Calculated properties

formula & space group & theory & position of the lowest unoccupied 4f level (r2SCAN+U) [eV] & energy position of the topmost occupied 4f state from r²SCAN+U [eV] \\
\hline
SrEu(CO3)2 & R3m & r²SCAN+U, with Eu²⁺ and U = 5 eV & 12.8 & 1.9 \\
EuZr(BO3)2 & P6_3/m & r²SCAN+U, with Eu²⁺ and U = 5 eV & 13.2 & 2.4 \\